Calculated properties

With r2SCAN, we obtain for MgGaSn (I4mm, #107) an absorptive part of the interband relative permittivity at 0.5 eV of 71, an absorptive part of the interband relative permittivity at 0.75 eV of 49, an absorptive part of the interband relative permittivity at 1 eV of 40, an absorptive part of the interband relative permittivity at 1.25 eV of 30, an absorptive part of the interband relative permittivity at 1.5 eV of 43 and an absorptive part of the interband relative permittivity at 2 eV of 28.